Calculated properties

Formula  System  Functional  Remark  Result
Ti on the Al site at the coincidence interface between NiAl(110) and Si-terminated 3C-SiC(111)  solute coverage 1 atom per 1.16 nm², 10:14 coincidence cell, 10.9° rotation, SiC strained 1.4% and -0.6%  r2SCAN meta-GGA  not checked against measurements; an idealized interface, with no sites tried inside the SiC  segregation energy at the most stable site, relative to a substitutional site in bulk NiAl (negative = favorable segregation) -0.49 eV
Ti substituting for Al at the coincidence interface of NiAl(110) with N-terminated wurtzite AlN(000-1)  one solute atom per 0.93 nm², matched at 8:11 surface cells, rotated by 12.4°, AlN strained by 3.7% and -2.7%  DFT (PBEsol)  not checked against measurements; an idealized interface, with no sites tried inside the AlN  segregation energy at the most stable site, relative to a substitutional site in bulk NiAl (negative = favorable segregation) -0.74 eV
Mn substituting for Ni at the Σ7 (321)[-111] symmetric tilt grain boundary in CsCl-type NiAl  substituting for Ni 3.5 Å from the boundary plane, one solute atom per 0.92 nm²  r2SCAN meta-GGA  not checked against measurements  segregation energy relative to a substitutional site in bulk NiAl (negative = favorable segregation) -0.06 eV